According to DFT (r2SCAN), Ca2Cu3AgSn4 (space group P-4m2) has a wavelength (dip in reflectance) of 520 nm and a reflectance (dip in reflectance) of 36 %. According to DFT (r2SCAN), Sr12Ag6In (space group Im-3) has a wavelength (dip in reflectance) of 700 nm and a reflectance (dip in reflectance) of 55 %. According to DFT (r2SCAN), Ag7Se (space group Fm-3m) has a wavelength (dip in reflectance) of 480 nm and a reflectance (dip in reflectance) of 56 %. According to DFT (r2SCAN), MgPtAuIn (space group F-43m) has a wavelength (dip in reflectance) of 650 nm and a reflectance (dip in reflectance) of 59 %. According to DFT (r2SCAN), Ba2RuNbO6 (space group Fm-3m) has a wavelength (dip in reflectance) of 480 nm and a reflectance (dip in reflectance) of 19 %. According to DFT (r2SCAN), TaRuRhZn (space group F-43m) has a wavelength (dip in reflectance) of 500 nm and a reflectance (dip in reflectance) of 46 %. According to DFT (r2SCAN), Sr6ZnIn5 (space group Cmmm) has a wavelength (dip in reflectance) of 580 nm and a reflectance (dip in reflectance) of 56 %. According to DFT (r2SCAN), YRuGa5 (space group P4/mmm) has a wavelength (dip in reflectance) of 530 nm and a reflectance (dip in reflectance) of 48 %.